With PBEsol on r2SCAN geometries, we obtain for Ir migration by the vacancy mechanism in TaN in P-6m2 (on Ta's site, paired with a vacancy of Ta, rich limits set by the pure elements or spontaneous vacancies, ignoring other compounds) (remark: the same calculation in r2SCAN missed its lab check; may not be converged with the cell's size; diffusion in real samples may be far faster) an E_a for diffusion, equilibrium c_v, Ta-rich of 6.11 eV and an E_a for diffusion, equilibrium c_v, N-rich of 3.44 eV.

With optB86b-vdW on r2SCAN geometries, we obtain for vacancy-mediated Cd diffusion in hafnium monocarbide (HfC) in Fm-3m (on C's site, paired with a vacancy of C, rich limits set by the pure elements or spontaneous vacancies, ignoring other compounds) (remark: the same calculation in r2SCAN missed its lab check; diffusion in real samples may be far faster) an E_a for diffusion, equilibrium c_v, Hf-rich of 3.64 eV and an E_a for diffusion, equilibrium c_v, C-rich of 5.06 eV.

Calculations on vacancy-mediated Ag diffusion in ruthenium monosilicide (RuSi) in Pm-3m (on Si's site, paired with a vacancy of Si, rich limits set by the pure elements or spontaneous vacancies, ignoring other compounds) with DFT (r2SCAN) (remark: this method missed its lab check; may not be converged with the cell's size; diffusion in real samples may be far faster) yield an E_a for diffusion, equilibrium c_v, Ru-rich of 2.70 eV and an E_a for diffusion, equilibrium c_v, Si-rich of 2.97 eV.